First-principles data

gaseous CoCp(C4H6)⁻, doublet, rearranged, anion of: (butadiene)(cyclopentadienyl)cobalt by PBE0-D3(BJ)//ωB97X-D3(BJ) (remark: a ground state's spin is unsure) => ΔE<sub>elec</sub> (quartet − doublet) 0.15 eV
gaseous Fe(CO)3(PF3)⁺, doublet, cation of: tricarbonyl(trifluorophosphine)iron by r2SCAN-D4//ωB97X-D3(BJ) (remark: a ground state's spin is unsure) => ΔE<sub>elec</sub> (quartet − doublet) 0.52 eV
gaseous Ni(Me-amd)2⁺, doublet, cation of: bis(N,N'-dimethylacetamidinato)nickel by r2SCAN-D4//ωB97X-D3(BJ) => ΔE<sub>elec</sub> (quartet − doublet) 0.99 eV
gaseous Ni(OH)(hfac)⁺, doublet, cation of: (hexafluoroacetylacetonato)(hydroxo)nickel by ωB97M-V//ωB97X-D3(BJ) (remark: a ground state's spin is unsure; spin-contaminated) => ΔE<sub>elec</sub> (quartet − doublet) 0.04 eV
gaseous TaCl2(OH)⁻, doublet, rearranged, anion of: dichloro(hydroxo)tantalum by PBE0-D3(BJ)//ωB97X-D3(BJ) => ΔE<sub>elec</sub> (quartet − doublet) 0.09 eV
gaseous MnCp(CO)(N2)⁻, doublet, anion of: carbonyl(cyclopentadienyl)(dinitrogen)manganese by r2SCAN-D4//ωB97X-D3(BJ) (remark: the quartet is spin-contaminated, so the true gap may differ much) => ΔE<sub>elec</sub> (quartet − doublet) 0.90 eV